We ran r2SCAN with HSE06 band edges on a Li atom occupying a Cd lattice site in Ba2Cu2Cd2S5 in C2/m, no. 12 (defect formation energy minimized over growth conditions) (remark: further charges may be stable) and found that its formation energy E_f of the defect with charge +1 for a Fermi level at the top of the valence band is 1.03 eV, its formation energy E_f of the defect with charge 0 for a Fermi level at the top of the valence band is 0.54 eV and its formation energy E_f of the defect with charge -1 for a Fermi level at the top of the valence band is 0.85 eV.

We ran r2SCAN+rVV10 with HSE06 band edges on an O vacancy in zirconium(IV) molybdate in C2/m, no. 12 (Wyckoff 4i, x = 0.16, y = 0, z = 0.28, growth conditions giving the defect its lowest formation energy) (remark: further charges may be stable) and found that its formation energy E_f of the defect with charge +2 for a Fermi level at the top of the valence band is -3.73 eV and its formation energy E_f of the defect with charge +1 for a Fermi level at the top of the valence band is -0.76 eV.

We ran r2SCAN+rVV10 with HSE06 band edges on a Se-on-Mo antisite in ordered W0.5Mo0.5Se2 in P-6m2, no. 187 (defect formation energy minimized over growth conditions) (remark: further charges may be stable) and found that its formation energy E_f of the defect with charge +2 for a Fermi level at the top of the valence band is 3.41 eV, its formation energy E_f of the defect with charge +1 for a Fermi level at the top of the valence band is 3.17 eV, its formation energy E_f of the defect with charge 0 for a Fermi level at the top of the valence band is 3.05 eV, its formation energy E_f of the defect with charge -1 for a Fermi level at the top of the valence band is 3.75 eV and its formation energy E_f of the defect with charge -2 for a Fermi level at the top of the valence band is 5.15 eV.

We ran r2SCAN with HSE06 band edges on a Tb atom occupying a Sr lattice site in Sr3W2O9 in C2/c, no. 15 (4e site at (0, 0.24, 0.25), most favorable growth conditions for the defect) (remark: further charges may be stable) and found that its formation energy E_f of the defect with charge +1 for a Fermi level at the top of the valence band is -2.61 eV and its formation energy E_f of the defect with charge 0 for a Fermi level at the top of the valence band is 0.96 eV.

When a F-on-Se antisite in BaAgSeF in P4/nmm, no. 129 (defect formation energy minimized over growth conditions) is calculated with r2SCAN with HSE06 band edges (remark: further charges may be stable), the formation energy E_f of the defect with charge +1 for a Fermi level at the top of the valence band is 0.84 eV, the formation energy E_f of the defect with charge 0 for a Fermi level at the top of the valence band is 2.08 eV and the formation energy E_f of the defect with charge -1 for a Fermi level at the top of the valence band is 3.19 eV.

We ran r2SCAN with HSE06 band edges on S on N's site in BN in F-43m (in the growth that favours it most) (remark: further charges may be stable) and found that its formation energy E_f of the defect with charge +1 for a Fermi level at the top of the valence band is 1.50 eV and its formation energy E_f of the defect with charge 0 for a Fermi level at the top of the valence band is 7.18 eV.

When I on Te's site in BiGaTe in Cm (site 2a at 0.25 0 0.68, in the growth that favours it most) is calculated with r2SCAN+rVV10 with HSE06 band edges (remark: further charges may be stable), the formation energy E_f of the defect with charge +1 for a Fermi level at the top of the valence band is 0.08 eV.

We ran r2SCAN with HSE06 band edges on a C atom occupying a Ga lattice site in α-gallium(III) nitride (defect formation energy minimized over growth conditions) (remark: further charges may be stable) and found that its formation energy E_f of the defect with charge +1 for a Fermi level at the top of the valence band is 2.54 eV, its formation energy E_f of the defect with charge 0 for a Fermi level at the top of the valence band is 5.71 eV and its formation energy E_f of the defect with charge -1 for a Fermi level at the top of the valence band is 9.58 eV.

When Te on In's site in BiInTe2 in R3m (in the growth that favours it most) is calculated with r2SCAN+rVV10 with HSE06 band edges (remark: further charges may be stable; The perfect crystal gains by a distortion that a defect or a carrier set off in another calculation, so it is probably unstable at 0 K, and these numbers are for the undistorted form), the formation energy E_f of the defect with charge +1 for a Fermi level at the top of the valence band is 0.80 eV and the formation energy E_f of the defect with charge 0 for a Fermi level at the top of the valence band is 0.94 eV.

We ran r2SCAN with HSE06 band edges on As vacancy in Ti2Ir2BiAs in Pm (site 1b at 0.62 0.5 0.39, in the growth that favours it most) (remark: further charges may be stable) and found that its formation energy E_f of the defect with charge +1 for a Fermi level at the top of the valence band is 3.44 eV, its formation energy E_f of the defect with charge 0 for a Fermi level at the top of the valence band is 3.88 eV, its formation energy E_f of the defect with charge -1 for a Fermi level at the top of the valence band is 4.48 eV, its formation energy E_f of the defect with charge -2 for a Fermi level at the top of the valence band is 5.31 eV and its formation energy E_f of the defect with charge -3 for a Fermi level at the top of the valence band is 6.25 eV.

We ran r2SCAN with HSE06 band edges on a La atom occupying a Sr lattice site in Sr2ZnS3 in Pnma, no. 62 (4c position, (x, y, z) = (0.08, 0.25, 0.21), growth chemical potentials minimizing the defect's E_form) (remark: further charges may be stable) and found that its formation energy E_f of the defect with charge +1 for a Fermi level at the top of the valence band is -2.17 eV.

We ran r2SCAN with HSE06 band edges on a vanadium vacancy in vanadia in Cc, no. 9 (4a site at x = 0, y = 0.13, z = 0, growth conditions giving the lowest defect formation energy) and found that its formation energy E_f of the defect with charge +3 for a Fermi level at the top of the valence band is 0.02 eV, its formation energy E_f of the defect with charge +2 for a Fermi level at the top of the valence band is 1.44 eV, its formation energy E_f of the defect with charge 0 for a Fermi level at the top of the valence band is 5.34 eV, its formation energy E_f of the defect with charge -1 for a Fermi level at the top of the valence band is 7.22 eV, its formation energy E_f of the defect with charge -2 for a Fermi level at the top of the valence band is 9.78 eV and its formation energy E_f of the defect with charge -3 for a Fermi level at the top of the valence band is 12.34 eV.

We ran r2SCAN with HSE06 band edges on F on O's site in Nd(SO4)(OH) in P21/c (site 4e at 0.24 0.59 0.04, in the growth that favours it most) and found that its formation energy E_f of the defect with charge +1 for a Fermi level at the top of the valence band is -2.32 eV, its formation energy E_f of the defect with charge 0 for a Fermi level at the top of the valence band is 3.31 eV and its formation energy E_f of the defect with charge -1 for a Fermi level at the top of the valence band is 7.62 eV.

We ran r2SCAN with HSE06 band edges on a Zr atom occupying a Lu lattice site in BaLu2O4 in Pnma, no. 62 (4c position, (x, y, z) = (0.08, 0.25, 0.89), growth chemical potentials minimizing the defect's E_form) (remark: further charges may be stable) and found that its formation energy E_f of the defect with charge +1 for a Fermi level at the top of the valence band is -3.40 eV.

We ran r2SCAN+rVV10 with HSE06 band edges on a Se-on-Zn antisite in ordered Mg0.5Zn0.5Se in P-4m2, no. 115 (defect formation energy minimized over growth conditions) and found that its formation energy E_f of the defect with charge +2 for a Fermi level at the top of the valence band is 0.57 eV, its formation energy E_f of the defect with charge +1 for a Fermi level at the top of the valence band is 0.92 eV, its formation energy E_f of the defect with charge 0 for a Fermi level at the top of the valence band is 1.71 eV, its formation energy E_f of the defect with charge -1 for a Fermi level at the top of the valence band is 3.62 eV and its formation energy E_f of the defect with charge -2 for a Fermi level at the top of the valence band is 5.52 eV.

We ran r2SCAN+rVV10 with HSE06 band edges on a Se interstitial in ordered Cd0.25Zn0.75Se in Amm2, no. 38 (defect formation energy minimized over growth conditions) and found that its formation energy E_f of the defect with charge +2 for a Fermi level at the top of the valence band is 1.97 eV, its formation energy E_f of the defect with charge +1 for a Fermi level at the top of the valence band is 1.49 eV, its formation energy E_f of the defect with charge 0 for a Fermi level at the top of the valence band is 1.68 eV, its formation energy E_f of the defect with charge -1 for a Fermi level at the top of the valence band is 4.27 eV and its formation energy E_f of the defect with charge -2 for a Fermi level at the top of the valence band is 6.58 eV.